First-principles data

Q: What does VASP (PBE-TS) give for cancrinite-type GaPO4 at 8 bar and 290 K (10% CF4 in N2, evacuated to 0.02 bar)?
A: The working capacity is 0.107 mmol/g and the share released is 11.7 %.

Q: What does DFT-r2SCAN give for hexagonal CsAlSiO4 in P63?
A: The formation energy is -3.0 eV per atom.

Task: estimate the DFT-r2SCAN result for tetragonal PdPb2 in I4/mcm.
Answer: formation energy -0.2 eV per atom

Task: estimate the r²SCAN+rVV10 result for cubic Ba3BiO(110) in Pm-3m.
Answer: surface energy 0.5 J/m²

Q: What does DFT-r2SCAN give for monoclinic sodium cuprate(III) in C2/m?
A: The formation energy is -1.2 eV per atom.

Q: What does DFT-HSE06 give for MgCd5As2Cl6 in P-3m1?
A: The calculated least direct gap is 2.82 eV.

Task: estimate the r²SCAN+rVV10 result for TlAg2AuTe2 in C2/m.
Answer: density 9.16 g/cm³, energy above competing phases 30 meV/atom and cohesive energy 3.05 eV/atom

Task: estimate the VASP (PBEsol with hybrid band edges) result for GaAs with Mg impurities at 10^18.4 cm⁻³, grown at 1000 °C under conditions corresponding to 0.7 on a scale from anion-poor (0) to anion-rich (1) (remark: in holes, at the solubility limit).
Answer: log10 of the doping limit per cm³ 19.25

Q: What does DFT (LDA) give for orthorhombic LaNiGeSi in Cmcm?
A: The calculated band gap is 0.0 eV.

Task: estimate the PET-OMat, Reuss's bound at 300 K, on a structure that the potential relaxed and DFT didn't result for tetragonal YZrTi2Si2 in P4/nmm.
Answer: Reuss bulk modulus at 300 K by a learned potential 91.7 GPa

Task: estimate the DFT (LDA) result for LuYAl2O6 in Pmn21.
Answer: formation energy -3.7 eV per atom

Task: estimate the DD-RSH-CAM with spin-orbit coupling result for triclinic NaSbAsF7 in P1.
Answer: calculated band gap 8.4 eV